compound, space group, system, method, WF [eV], experiment
ScZr2Sb, I-4, (110) surface, r2SCAN+rVV10, 3.32, -
Dy2InGe2(110) surface, P4/mbm, -, r²SCAN, 3.56, -
LaNi2SbAs, P4/nmm, "(102) surface, no spin", r²SCAN, 3.93, -
Fe5Ge(010) surface, C2/m, -, r²SCAN, 4.67, -
Zr7N8, P-1, (1-11) surface, r²SCAN, 2.47, -
alpha-Hg, R-3m, (0001) surface, r2SCAN+rVV10, 4.67, "Hg (solid, R-3m): work function = 4.46 eV (polycrystal, 173 K, photoemission)"
TiV4W(010) surface, C2/m, -, r²SCAN, 4.61, -
KMg5Pt2(010) surface, Immm, -, r2SCAN+rVV10, 3.28, -